{"formula": "MgZr2Pt", "sg": "P4mm", "case": "(110) surface, 4.7 Å film", "xc": "r2SCAN meta-GGA", "mean nearest-neighbour distance [Å]": 2.751, "slab thickness between the outermost nuclei [Å]": 2.405, "shortest interatomic distance [Å]": 2.615}
{"formula": "In4HgP4S", "sg": "R3m", "case": "(11-20)-oriented surface, film 4.2 angstroms in thickness", "xc": "HSE06 hybrid DFT", "mean nearest-neighbour distance [Å]": 2.455, "slab thickness between the outermost nuclei [Å]": 2.855, "shortest interatomic distance [Å]": 2.368}
{"formula": "Zr2ScN3", "case": "thin (10-10)-oriented layer, ~11 Å thick ({211} of the parent cubic lattice), outermost N replaced by C", "xc": "DFT (PBEsol)", "mean nearest-neighbour distance [Å]": 2.157, "vertical distance between the top and bottom atoms [Å]": 9.889, "distance from a substituent to the closest unsubstituted atom of the slab [Å]": 2.066}
{"formula": "strontium carbonate (SrCO3)", "sg": "P21/m", "case": "(010)-oriented surface, film 5.1 angstroms in thickness", "xc": "HSE06 hybrid DFT", "mean nearest-neighbour distance [Å]": 1.507, "slab thickness between the outermost nuclei [Å]": 4.530, "shortest interatomic distance [Å]": 1.254}
{"formula": "Cu5AgNi", "sg": "I4mm", "case": "(100)-oriented surface, film 5.3 angstroms in thickness", "xc": "DFT (PBEsol)", "mean nearest-neighbour distance [Å]": 2.433, "slab thickness between the outermost nuclei [Å]": 4.246, "shortest interatomic distance [Å]": 2.288}
{"formula": "trigonal lithium hexafluorozirconate", "case": "(10-11)-oriented surface, film 9.5 angstroms in thickness", "xc": "HSE06 hybrid DFT", "mean nearest-neighbour distance [Å]": 1.921, "slab thickness between the outermost nuclei [Å]": 9.989, "shortest interatomic distance [Å]": 1.828}
{"formula": "Mg2Au9", "sg": "C2/m", "case": "(001) surface, 12.4 Å film", "xc": "r2SCAN meta-GGA", "mean nearest-neighbour distance [Å]": 2.813, "slab thickness between the outermost nuclei [Å]": 11.54, "shortest interatomic distance [Å]": 2.731}
{"formula": "Al5Co6Ta", "sg": "Cmmm", "case": "(010)-oriented surface, film 6.1 angstroms in thickness", "xc": "DFT (PBEsol)", "mean nearest-neighbour distance [Å]": 2.444, "slab thickness between the outermost nuclei [Å]": 4.235, "shortest interatomic distance [Å]": 2.399}
{"formula": "TiHf5N5", "sg": "C2/m", "case": "(100)-oriented surface, film 9.4 angstroms in thickness", "xc": "r2SCAN meta-GGA", "mean nearest-neighbour distance [Å]": 2.124, "slab thickness between the outermost nuclei [Å]": 7.956, "shortest interatomic distance [Å]": 1.990}
{"formula": "Ni3Sb", "sg": "I4/mmm", "case": "(100)-oriented surface, film 9.2 angstroms in thickness", "xc": "r2SCAN meta-GGA", "mean nearest-neighbour distance [Å]": 2.512, "slab thickness between the outermost nuclei [Å]": 7.627, "shortest interatomic distance [Å]": 2.449}
{"formula": "AlGa2NP2", "sg": "I-4m2", "case": "(100)-oriented surface, film 5.5 angstroms in thickness", "xc": "HSE06 hybrid DFT", "mean nearest-neighbour distance [Å]": 2.134, "slab thickness between the outermost nuclei [Å]": 4.308, "shortest interatomic distance [Å]": 1.944}
{"formula": "Cu5Au4Pt", "sg": "P4/mmm", "case": "(110)-oriented surface, film 7.9 angstroms in thickness", "xc": "r2SCAN meta-GGA", "mean nearest-neighbour distance [Å]": 2.636, "slab thickness between the outermost nuclei [Å]": 6.081, "shortest interatomic distance [Å]": 2.566}